Crystal & Functional & Remark & Nearest Cu neighbor distance in the transition-state geometry of the most favorable hop [Å] & z$_{TS}$ − z$_{top}$(clean) for the lowest-barrier hop [Å] & Bader charge at the saddle point for the most favorable hop [e] & Size of the adatom's Hirshfeld spin moment at the activated state of the easiest hop [μ_B] \\
\hline
a single Ru adatom on Cu(100) with Sn in a quarter of its top layer & r2SCAN+rVV10 & a lower site may have been missed; the added element's arrangement is assumed & 2.31 & 1.29 & -0.11 & 1.98 \\